Simulation summary

[r2SCAN on HSE06 geometries] cassiterite (tin dioxide), F_O–In_Sn pair, charge +1, spin 1/2, about Cs symmetry, nucleus: Sn with 6 O at 2.01 to 2.18 Å, 2.18 Å from the atom with the most spin (remark: the isotropic part lacks core polarization): isotropic ¹¹⁹Sn hyperfine coupling a = 122 MHz, axial ¹¹⁹Sn hyperfine coupling b (A∥ = a + 2b) = 5.08 MHz